Task: estimate the r²SCAN result for Fe3NiSb4 (#10).
Answer: nearest neighbours (Fe–Fe) 2.55 Å, nearest neighbours (Fe–Ni) 2.55 Å, nearest neighbours (Ni–Sb) 2.64 Å and nearest neighbours (Fe–Sb) 2.66 Å

Q: What does r²SCAN give for Tl2Pb7 (#162)?
A: The nearest neighbours (Pb–Pb) is 3.49 Å and the nearest neighbours (Tl–Tl) is 3.53 Å.

Q: What does r²SCAN+rVV10 give for NaPdCl4 (P21/c)?
A: The nearest neighbours (Pd–Cl) is 2.33 Å and the nearest neighbours (Na–Cl) is 2.74 Å.

Task: estimate the r²SCAN result for TiPd2Zn (#59).
Answer: nearest neighbours (Ti–Pd) 2.64 Å and nearest neighbours (Pd–Zn) 2.67 Å

Q: What does r²SCAN give for BaCd2F7 (I4/mmm)?
A: The nearest neighbours (Cd–F) is 2.30 Å and the nearest neighbours (Ba–F) is 2.74 Å.

Task: estimate the r²SCAN result for BaCaAu2 (P4/mmm).
Answer: nearest neighbours (Au–Au) 3.10 Å, nearest neighbours (Ca–Au) 3.12 Å and nearest neighbours (Ba–Au) 3.49 Å

Task: estimate the r²SCAN result for LaMg6In6 (#71).
Answer: nearest neighbours (In–In) 2.94 Å, nearest neighbours (Mg–In) 2.96 Å and nearest neighbours (La–In) 3.42 Å

Q: What does r²SCAN give for TaNi14Al (#123)?
A: The nearest neighbours (Ni–Ni) is 2.45 Å, the nearest neighbours (Ni–Al) is 2.50 Å and the nearest neighbours (Ta–Ni) is 2.50 Å.